Within r²SCAN+rVV10, a free-standing (110)-oriented film of polar orthorhombic HfO₂ (Pmn21, 5 cation layers thick) (indexed using lattice parameters 3.4, 5.1 and 3.8 Å, applied biaxial strain of +1.5%, nothing adsorbed) (remark: not checked against measurements) is found to have an in-plane stress σ along the 7.34 Å cell vector (bulk reference at the same strain, + tensile, − compressive) of 5.75 GPa, a yy component of the bulk stress tensor at equal strain (x along the 7.34 Å cell vector, z along the film normal, positive for tension) of 5.20 GPa, an absolute off-diagonal in-plane stress σ_xy of the equally strained bulk crystal (x ∥ 7.34 Å lattice vector) of 0.53 GPa, an in-plane surface stress τ in the direction of the 7.34 Å cell vector (positive in tension) of 3.00 N/m, a surface stress f_⊥ (perpendicular to the 7.34 Å cell edge, positive for tension) of 2.25 N/m and an unsigned shear surface stress along the cell's 7.34 Å side of 0.77 N/m.